Crystal  Space group  Case  Theory  Result
cadmium indium oxide (CdIn2O4)  Fd-3m  at the lattice parameters of ZnIn2O4  DFT-PBEsol  calculated smallest direct gap 1.372 eV
B20 NiSi  -  (001) in-plane biaxial strain of -1.6%  PET-MAD-S 1.6 (machine-learned potential)  energy relative to the unstrained cell 0.291 meV/atom; mean in-plane stress, positive in tension -0.049 GPa
SnGe2O6  C2/c  (001) in-plane biaxial strain of +1%  DFT-PBEsol  volume 13.6 Å³ per atom
A15 V3Si  Pm-3n  +2% biaxial strain in the (001) plane  DFT-PBEsol  density of states within about 0.2 eV of the Fermi level 1.394 states/eV per atom